Computed values

PdIn₂ in Fm3̄m, (331) slab; r2SCAN+rVV10; surface energy 1.11 J/m2